{"compound": "clean (101̄0) surface of ruthenium", "system": "surface Ru atom (bonded to 12 Ru; 3.0 Å below the surface's top heavy atom; one of 8 alike)", "method": "r2SCAN on r2SCAN+rVV10 geometries", "ground-state partial charge on Ru from Bader analysis [e]": 0.02, "Bader charge of Ru with the core hole (hole charge included) [e]": -0.28}
{"compound": "clean (110) surface of RuAl", "system": "surface Ru atom (bonded to 6 Al and 4 Ru, and to O of the adsorbate; level with the adsorbate-free surface's top heavy atom; one of 2 alike) beside intact adsorbed OH, coverage 1.00 per nm²", "method": "r2SCAN on r2SCAN+rVV10 geometries", "ground-state partial charge on Ru from Bader analysis [e]": -1.42, "Bader charge of Ru with the core hole (hole charge included) [e]": -1.30}